Calculated properties

Within r²SCAN, Ti4B3C in Pm-3m (fixed Hf4B3C cell) is found to have a mean nearest-neighbour (NN) spacing of 2.386 Å and an avg. NN distance at the Ti site (6 neighbors) of 2.386 Å. intermetallic TaMo6Cr in C2/m (C2/m atomic arrangement) was studied in HSE12s, where its calculated band gap equals 0.00 eV. Within HISS, intermetallic CrTl in Fd-3m is found to have a DOS within ~0.2 eV of EF of 0.334 states/eV per atom and a highest spin magnetic moment among all atomic sites of 4.509 μ_B. Nb2Co2GeSi in Pmc2_1 was studied in OFR2, where its calculated band gap equals 0.00 eV.